DFT results

r2SCAN gives TiVC (titanium vanadium carbide) (Cm) an average nearest-neighbor distance at the 3-coordinate V site of 2.022 Å.